Computed values

Ta₅N₆ (P6₃/mcm), Be substituting for N (BeN); PBEsol on r2SCAN geometries (remark: not checked against measurements); Be impurity formation energy, referenced to bulk Be and N₂: 3.26 eV
RhSi (Pnma), W on Rh's site, rich limits set by the pure elements or spontaneous vacancies, ignoring other compounds; r²SCAN (remark: not checked against measurements); dissolution energy of W from bulk W (Rh-rich): 2.55 eV; dissolution energy of W from bulk W (Si-rich): 0.85 eV
titanium monosilicide (TiSi) (Pnma), Zr substituting for Ti (ZrTi); PBEsol on r2SCAN geometries (remark: not checked against measurements); solution energy of Zr relative to bulk Zr and bulk Ti: -0.04 eV
silver interstitial in amorphous GeSe, defect charge +1, EF at mid-gap, mean over cells (lowest-energy site in each); r2SCAN+rVV10 on r2SCAN geometries (remark: not checked against measurements; a learned potential made the glass); solution energy with respect to elemental bulk Ag: 0.11 eV; solution energy relative to a free Ag atom: -3.07 eV
dimolybdenum nitride (Mo₂N) (I4₁/amd), Ge substituting for N (GeN); PBEsol on r2SCAN geometries (remark: not checked against measurements; the host's order may not be its lowest; the perfect host can distort, which makes this less sure); Ge impurity formation energy, referenced to bulk Ge and N₂: 4.92 eV
iridium monosilicide (IrSi) (Pnma), Ru at an interstitial site (Ruᵢ); optB86b-vdW on r2SCAN geometries (remark: not checked against measurements); Ru defect formation energy (reference: elemental bulk Ru): 2.07 eV
molybdenum mononitride (MoN) (Pnma), B at a vacancy trap on the Mo sublattice, B–N coordination number 3, E_f(V_Mo) included, reference states: rhombohedral α-B and elemental Mo; r2SCAN+rVV10 on rescaled r2SCAN geometries (remark: not checked against measurements; the defect's cell may have distorted, which slightly raises its energy); E_sol (no ZPE): 1.85 eV
titanium nitride (TiN) (Fm3̄m), C at a vacancy trap on the N sublattice, C with 6 Ti neighbors, incl. vacancy formation, μ_C from diamond, μ_N from pure N; r²SCAN (remark: not checked against measurements); E_sol (no ZPE): 1.55 eV
purple plague (AuAl₂) (Fm3̄m), Ru substituting for Au (RuAu); optB86b-vdW on r2SCAN geometries (remark: not checked against measurements); solution energy of Ru relative to bulk Ru and bulk Au: 0.17 eV
rhodium interstitial in amorphous MgSiO₃, defect charge +3, EF at mid-gap, mean over cells (lowest-energy site in each); r²SCAN (remark: not checked against measurements; a learned potential made the glass); solution energy with respect to elemental bulk Rh: 5.19 eV; solution energy relative to a free Rh atom: -0.22 eV
an extra In atom in densified amorphous SiO2, charge 0, mean over cells' lowest sites; r²SCAN (remark: not checked against measurements; the glass is a bond-switching model); solution energy with respect to elemental bulk In: 2.48 eV; solution energy relative to a free In atom: 0.08 eV
an extra Na atom in amorphous W50Si20N30, relaxed from the largest voids, mean over sites; RPBE on r2SCAN geometries (remark: not checked against measurements; a learned potential made the glass; the glass settled further at some sites); solution energy with respect to elemental bulk Na: 0.74 eV
lanthanum interstitial in amorphous Hf₄₁Si₁₁N₄₈, initial guess: largest voids, structure relaxed, mean across sites; PBEsol on r2SCAN geometries (remark: not checked against measurements; a learned potential made the glass); solution energy with respect to elemental bulk La: -0.75 eV
zirconium diboride (ZrB₂) (P6/mmm), Pd at an interstitial site (Pdᵢ); PBEsol on r2SCAN geometries (remark: not checked against measurements; may not be converged with the cell's size; it pushes an atom of B off its site); Pd defect formation energy (reference: elemental bulk Pd): 7.70 eV
divanadium nitride (V₂N) (P3̄1m), Ga substituting for vanadium (Ga_V), rich limits from the elemental reference phases or the onset of spontaneous vacancy formation, neglecting secondary compound phases; r²SCAN (remark: not checked against measurements); dissolution energy of Ga from bulk Ga (V-rich): 2.75 eV; dissolution energy of Ga from bulk Ga (N-rich): 1.11 eV
tungsten (W) (Pm3̄n), C at an interstitial site (Cᵢ), C at the most stable site, with 5 W neighbors, diamond reference; PBEsol on rescaled r2SCAN geometries (remark: the same calculation in r2SCAN missed its lab check on heats of solution); E_sol (no ZPE): 1.80 eV
molybdenum phosphide (MoP) (P6̄m2), Zn substituting for P (ZnP); optB86b-vdW on r2SCAN geometries (remark: not checked against measurements); solution energy of Zn relative to bulk Zn and bulk P: 2.12 eV
titanium disilicide (TiSi₂) (Cmcm), Mn at an interstitial site (Mnᵢ); optB86b-vdW on r2SCAN geometries (remark: not checked against measurements); Mn defect formation energy (reference: elemental bulk Mn): 0.63 eV
palladium interstitial in amorphous Si₃N₄, defect charge +2, EF at mid-gap, mean over cells (lowest-energy site in each); DD-PBE0 on r2SCAN geometries (remark: not checked against measurements; a learned potential made the glass; the guest binds to a flaw of the glass in some cells; the glass settled further in some cells); solution energy relative to a free Pd atom: -0.17 eV
NbB2 (P6/mmm), Be on Nb's site; optB86b-vdW on r2SCAN geometries (remark: not checked against measurements); solution energy of Be relative to bulk Be and bulk Nb: 2.41 eV
TiB2 (P6/mmm), Cr on Ti's site, rich limits set by the pure elements or spontaneous vacancies, ignoring other compounds; optB86b-vdW on r2SCAN geometries (remark: not checked against measurements; may not be converged with the cell's size); dissolution energy of Cr from bulk Cr (Ti-rich): 2.59 eV; dissolution energy of Cr from bulk Cr (B-rich): -0.70 eV
Nb₄N₃ (I4/mmm), Ga substituting for Nb (GaNb), most stable of the symmetry-inequivalent sites; optB86b-vdW on r2SCAN geometries (remark: not checked against measurements); solution energy of Ga relative to bulk Ga and bulk Nb: 2.68 eV
extra germanium atom in sp² amorphous BN, defect charge +1, EF at mid-gap, mean over cells (lowest-energy site in each); PBEsol on r2SCAN geometries (remark: not checked against measurements; the glass is a bond-switching model; the guest binds to a flaw of the glass in some cells; the glass settled further in some cells); solution energy with respect to elemental bulk Ge: 0.51 eV; solution energy relative to a free Ge atom: -3.64 eV
ScAl (Pm3̄m), Pt substituting for Sc (PtSc), rich limits from the elemental reference phases or the onset of spontaneous vacancy formation, neglecting secondary compound phases; RPBE on r2SCAN geometries (remark: not checked against measurements; may not be converged with the cell's size); dissolution energy of Pt from bulk Pt (Sc-rich): -0.81 eV; dissolution energy of Pt from bulk Pt (Al-rich): -1.67 eV
Ta2N (P-31m), interstitial Rh; PBEsol on r2SCAN geometries (remark: not checked against measurements; a lower, disordered structure isn't counted); Rh defect formation energy (reference: elemental bulk Rh): 5.67 eV
Ru₂Al₃ (I4/mmm), Sb substituting for Ru (SbRu), rich limits from the elemental reference phases or the onset of spontaneous vacancy formation, neglecting secondary compound phases; PBEsol on r2SCAN geometries (remark: not checked against measurements); dissolution energy of Sb from bulk Sb (Ru-rich): 2.96 eV; dissolution energy of Sb from bulk Sb (Al-rich): 1.28 eV
tungsten disilicide (WSi₂) (I4/mmm), Nb substituting for W (NbW), rich limits from the elemental reference phases or the onset of spontaneous vacancy formation, neglecting secondary compound phases; r²SCAN (remark: not checked against measurements; may not be converged with the cell's size); dissolution energy of Nb from bulk Nb (W-rich): -0.48 eV; dissolution energy of Nb from bulk Nb (Si-rich): -1.42 eV
hafnium carbide (HfC) (Fm3̄m), Ga substituting for Hf (GaHf), rich limits from the elemental reference phases or the onset of spontaneous vacancy formation, neglecting secondary compound phases; r²SCAN (remark: not checked against measurements); dissolution energy of Ga from bulk Ga (Hf-rich): 5.20 eV; dissolution energy of Ga from bulk Ga (C-rich): 3.76 eV
NbSi2 (P6222), Mg on Nb's site, rich limits set by the pure elements or spontaneous vacancies, ignoring other compounds; RPBE on r2SCAN geometries (remark: not checked against measurements); dissolution energy of Mg from bulk Mg (Nb-rich): 2.78 eV; dissolution energy of Mg from bulk Mg (Si-rich): 1.20 eV
trimolybdenum silicide (Mo₃Si) (Pm3̄n), Zr substituting for Si (ZrSi), rich limits from the elemental reference phases or the onset of spontaneous vacancy formation, neglecting secondary compound phases; r²SCAN (remark: not checked against measurements); dissolution energy of Zr from bulk Zr (Mo-rich): 1.37 eV; dissolution energy of Zr from bulk Zr (Si-rich): 2.70 eV
tin interstitial in amorphous Ru₄₆W₂₈N₂₆, initial guess: largest voids, structure relaxed, mean across sites; PBEsol on r2SCAN geometries (remark: not checked against measurements; a learned potential made the glass); solution energy with respect to elemental bulk Sn: 0.36 eV
molybdenum monocarbide (MoC) (P6̄m2), Cr substituting for Mo (CrMo), rich limits from the elemental reference phases or the onset of spontaneous vacancy formation, neglecting secondary compound phases; RPBE on r2SCAN geometries (remark: not checked against measurements); dissolution energy of Cr from bulk Cr (Mo-rich): 0.66 eV; dissolution energy of Cr from bulk Cr (C-rich): 0.30 eV